First-principles data

BiBr3 (P21/c)
functional: r²SCAN+rVV10
calculated density: 5.94 g/cc
ΔE vs. competing phases: 15 meV per atom
cohesive energy per atom: 2.55 eV atom⁻¹
expt.: density 5720 kg/m³ (298 K), cohesive energy 1.96 eV per atom (heats of formation)